Computed values

Crystal; Space group; Method; Mean density of states in a window of roughly ±0.2 eV centred on E_F [states/eV per atom]
Ni4AuIn; C2/m, no. 12; BEEF-vdW; 1.364
La3LuIn4; P4/mmm; WC; 0.613